1. MgCd2O3 (space group Cc), (010) surface, 15.6 Å film: GGA-PBEsol theoretical smallest direct gap 0.881 eV
2. BaCaCdAs2(100) slab (space group Cmc21, no. 36), 6.6 Å film: TM theoretical smallest direct gap 0.524 eV
3. Cs2TlAs (space group Amm2, no. 38): HLE16 theoretical smallest direct gap 0.828 eV
4. CsLiPbSe2 (space group C2/m, no. 12): HSE theoretical smallest direct gap 2.279 eV
5. SnGeTe2 (space group Cm), (010) surface, 10.7 Å film: optB86b-vdW theoretical smallest direct gap 0.540 eV
6. HfPt4S4Se6 (space group C2/m), sheet, 1 layer: HSE06+D3(BJ) theoretical smallest direct gap 2.035 eV
7. Pb3SnSe3Te(110) slab (space group P4mm, no. 99), 15.7 Å film: HSE theoretical smallest direct gap 0.482 eV
8. YBr3 (space group R-3, no. 148): r²SCAN+D3(BJ) theoretical smallest direct gap 4.529 eV
9. CsScCdBr6 (space group P312, no. 149): HISS theoretical smallest direct gap 4.922 eV
10. Sr2TaN3 (space group C2/c), (001) surface, 18.7 Å film: HSE theoretical smallest direct gap 2.773 eV
11. PtSnSe (space group Pca21, no. 29): r²SCAN theoretical smallest direct gap 0.622 eV
12. SrMg2As2(11-20) slab (space group P-3m1, no. 164), 17.6 Å film: HISS theoretical smallest direct gap 2.256 eV